Calculated properties

interstitial O in amorphous In-Zn oxide (In:Zn = 5:1), at a site where it rests at charge 0 as a peroxide ion, with O bonded to In at 2.19 Å, In at 2.26 Å, In at 2.37 Å, and O bonded to In at 2.18 Å, Zn at 2.20 Å, In at 2.23 Å
functional: HSE06 hybrid DFT
remark: a learned potential made the glass; not checked against measurements, and a related check on crystals missed; a single hole may be bound too weakly; one site in one model; a lower form of another sort isn't counted
acceptor level (0/-1) below Ec: 0.09 eV
double acceptor level (-1/-2) below Ec: 0.93 eV
acceptor level (0/-1) above Ev: 1.80 eV
double acceptor level (-1/-2) above Ev: 0.96 eV

N on O's site in amorphous In-Ga oxide (In:Ga = 1:2), at an O site originally bonded to Ga at 1.78 Å, In at 2.05 Å, In at 2.12 Å
functional: DD-PBE0
remark: a learned potential made the glass; not checked against measurements, and a related check on crystals missed; one site in one model; includes a lasting rearrangement of the glass
transition level (+1/-1) below Ec: 1.70 eV
transition level (+1/-1) above Ev: 2.15 eV